At the r²SCAN+rVV10 with HSE06 band edges level, the ThOTe(001)/Si(100) heterointerface shows a valence band step from the substrate to the film of -0.421 eV and a conduction band step from the substrate to the film of -0.995 eV.
According to r²SCAN+rVV10 with HSE06 band edges, Pa-3 RuSe2(100) on Fm-3m NiO(100) has a valence band step from the substrate to the film of 0.179 eV and a conduction band step from the substrate to the film of -3.22 eV.
At the r²SCAN+rVV10 with HSE06 band edges level, the Bi₂TeO₆(110)/MgAl₂Se₄(0001) heterointerface shows a valence band step from the substrate to the film of -1.53 eV and a conduction band step from the substrate to the film of -0.523 eV.
At the r²SCAN+rVV10 with HSE06 band edges level, the cubic ZnS(110)/Ba₂HfS₄(001) heterointerface shows a valence band step from the substrate to the film of -0.282 eV and a conduction band step from the substrate to the film of 1.50 eV.
At the r²SCAN+rVV10 with HSE06 band edges level, F-43m BeTe(100) on I4/mmm SrO2(001) shows a valence band step from the substrate to the film of 2.57 eV and a conduction band step from the substrate to the film of 0.247 eV.
At the r²SCAN+rVV10 with HSE06 band edges level, the Si₃Ge(112) [diamond structure (110)]/rhombohedral LaAlO₃(101̄4) heterointerface shows a valence band step from the substrate to the film of 4.74 eV and a conduction band step from the substrate to the film of 0.318 eV.
According to r²SCAN+rVV10 with HSE06 band edges, the SrAl₄O₇(110)/Si(100) heterointerface has a valence band step from the substrate to the film of -3.72 eV and a conduction band step from the substrate to the film of 0.761 eV.
According to r²SCAN+rVV10 with HSE06 band edges, the ScTaO₄(010)/RhF₃(011̄2) heterointerface has a valence band step from the substrate to the film of 0.0593 eV and a conduction band step from the substrate to the film of 2.65 eV.
According to r²SCAN+rVV10 with HSE06 band edges, the rhombohedral InSe(0001)/Ba₂ZrO₄(001) heterointerface has a valence band step from the substrate to the film of -0.252 eV and a conduction band step from the substrate to the film of -3.74 eV.
According to r²SCAN+rVV10 with HSE06 band edges, the Mg₂Sn(111)/Ge(111) heterointerface has a valence band step from the substrate to the film of 0.0364 eV and a conduction band step from the substrate to the film of -0.594 eV.
According to r²SCAN+rVV10 with HSE06 band edges, Fm-3m BaS(100) on F-43m InP(110) has a valence band step from the substrate to the film of -0.885 eV and a conduction band step from the substrate to the film of 0.799 eV.
According to r²SCAN+rVV10 with HSE06 band edges, the PtP₂(110)/InSb(110) heterointerface has a valence band step from the substrate to the film of -0.294 eV and a conduction band step from the substrate to the film of 1.37 eV.
At the r²SCAN+rVV10 with HSE06 band edges level, the ThCl₄(001)/YNiSb(100) heterointerface shows a valence band step from the substrate to the film of -4.36 eV and a conduction band step from the substrate to the film of 0.321 eV.
At the r²SCAN+rVV10 with HSE06 band edges level, the RbDyO₂(0001)/InP(110) heterointerface (remark: 4f levels left out) shows a valence band step from the substrate to the film of 1.05 eV and a conduction band step from the substrate to the film of 4.70 eV.
According to r²SCAN+rVV10 with HSE06 band edges, the HfGeO₄(112)/AlSb(110) heterointerface has a valence band step from the substrate to the film of -3.69 eV and a conduction band step from the substrate to the film of 0.996 eV.
At the r²SCAN+rVV10 with HSE06 band edges level, the AgCu₂PS₄(010)/Ca₂Si(001) heterointerface shows a valence band step from the substrate to the film of -1.07 eV and a conduction band step from the substrate to the film of 0.743 eV.